Computed values

At the r2SCAN level, AlRu2W (Fm-3m, #225) shows an average Fermi velocity of 2.399 10⁵ m/s.
At the r2SCAN level, hcp magnesium (P63/mmc, #194) (remark: doubtful) shows an average Fermi velocity of 9.239 10⁵ m/s.
According to r2SCAN, L12 Pd3Ti (Pm-3m, #221) has an average Fermi velocity of 2.730 10⁵ m/s, a polarization-averaged intraband plasma energy of 2.684 eV and a bulk resistivity × MFP, directional mean of 30.83 10⁻¹⁶ Ω m².
At the vdW-DF-cx level, IrRu (P-6m2, #187) (remark: doubtful) shows an average Fermi velocity of 5.482 10⁵ m/s.
At the PBE+SOC level, Ag (Fm-3m) shows an average Fermi velocity of 14.19 10⁵ m/s.
At the PBEsol level, TiWAl2 (P4/mmm) (on the lattice of TiCuAl2) (remark: doubtful) shows an average Fermi velocity of 3.262 10⁵ m/s.
According to PBE, ZrHfN2 (P-6m2, #187) (remark: doubtful) has an average Fermi velocity of 4.653 10⁵ m/s.
At the LDA level, RhIr3 (P-6m2, #187) (remark: doubtful) shows an average Fermi velocity of 4.716 10⁵ m/s.
According to PBE+D3(BJ), B2 MgLi (remark: doubtful) has an average Fermi velocity of 9.044 10⁵ m/s.
According to PBE+D3, beta-brass (CuZn) (Pm-3m) (at 12 GPa) has an average Fermi velocity of 13.79 10⁵ m/s.
According to PBEsol, alpha′-Ag3In (Pm-3m) (-1.5% biaxial strain in the (001) plane, other dimensions held) has an average Fermi velocity of 12.30 10⁵ m/s, a polarization-averaged intraband plasma energy of 8.548 eV, a basal-plane Drude plasma energy ħω_p of 8.580 eV, a c-axis Drude plasma frequency of 8.482 eV, a bulk resistivity × MFP, directional mean of 8.921 10⁻¹⁶ Ω m² and an in-plane ρλ product of 8.803 10⁻¹⁶ Ω m².
At the PBE level, CaPb3 (Pm-3m) (on the lattice of LaPb3) (remark: doubtful) shows an average Fermi velocity of 4.780 10⁵ m/s.
At the PBE+SOC level, GaInAg2 (P4/mmm, #123) (remark: doubtful) shows an average Fermi velocity of 11.10 10⁵ m/s.
At the r2SCAN level, D022 Ga3Ta (remark: doubtful) shows an average Fermi velocity of 3.869 10⁵ m/s, a polarization-averaged intraband plasma energy of 2.437 eV, a c-axis Drude plasma frequency of 2.414 eV and a product of resistivity and electron mean free path along the c direction of 38.09 10⁻¹⁶ Ω m².
At the WC level, hexagonal nickel antimonide (pressurized to 5 GPa) (remark: doubtful) shows an average Fermi velocity of 6.337 10⁵ m/s.
At the PBE level, SrSi (strontium monosilicide) (Cmcm, #63) (remark: doubtful) shows an average Fermi velocity of 3.602 10⁵ m/s.
According to PBE, RuPtAgTa (F-43m) has an average Fermi velocity of 4.722 10⁵ m/s.
At the vdW-DF2 level, NiAl3 (nickel trialuminide) (P-6m2, #187) (remark: doubtful) shows an average Fermi velocity of 5.708 10⁵ m/s.
According to WC, hcp lanthanum (remark: doubtful) has an average Fermi velocity of 3.239 10⁵ m/s.
According to r²SCAN+D3(BJ), fcc calcium (pressurized to 6 GPa) has an average Fermi velocity of 3.262 10⁵ m/s.
According to LDA, L12 Ni3Sn (Pm-3m) has an average Fermi velocity of 1.577 10⁵ m/s.
At the PBEsol level, CsCl-type RuZr ((001)-plane biaxial strain: +3%) (remark: doubtful) shows an average Fermi velocity of 5.503 10⁵ m/s.
At the PBEsol level, NbVC (P3m1, #156) (in the TaNbC lattice) (remark: doubtful) shows an average Fermi velocity of 2.042 10⁵ m/s, a basal-plane Drude plasma energy ħω_p of 2.269 eV, a c-axis Drude plasma frequency of 2.403 eV and a product of resistivity and electron mean free path along the c direction of 23.73 10⁻¹⁶ Ω m².
According to rSCAN, L12 Ga3Sc (Pm-3m, #221) (remark: doubtful) has an average Fermi velocity of 6.365 10⁵ m/s.
At the WC level, Ga3Rh (Pm-3m, #221) (remark: doubtful) shows an average Fermi velocity of 4.682 10⁵ m/s.
According to PBEsol, hcp cadmium ((10-10)-plane biaxial strain: +0.75%) has an average Fermi velocity of 13.31 10⁵ m/s, a polarization-averaged intraband plasma energy of 7.941 eV, a bulk resistivity × MFP, directional mean of 12.09 10⁻¹⁶ Ω m² and an average in-plane stress (tensile positive) of 0.890 GPa.
According to LDA, SnBeS2 (P3m1, #156) (in the BeZnS2 lattice) (remark: doubtful) has an average Fermi velocity of 4.767 10⁵ m/s.
According to PBEsol, Sn3Ag (P-6m2, #187) (remark: doubtful) has an average Fermi velocity of 9.978 10⁵ m/s.
At the LDA level, B2 CuPd (ε = +2% along [110], all other strain components zero) shows an average Fermi velocity of 3.688 10⁵ m/s, a strain energy per atom of 4.648 meV per atom and a σ (uniaxial, tension positive) of 5.960 GPa.
According to PBE, CdSe (cadmium selenide) (Fm-3m, #225) has an average Fermi velocity of 4.096 10⁵ m/s and an E − EWZ of 150.1 meV per atom.
According to PBEsol, NiAs-type nickel(II) telluride (P63/mmc, #194) (remark: doubtful) has an average Fermi velocity of 5.313 10⁵ m/s.
At the r2SCAN level, BaGe (barium monogermanide) (Cmcm, #63) (remark: doubtful) shows an average Fermi velocity of 3.166 10⁵ m/s.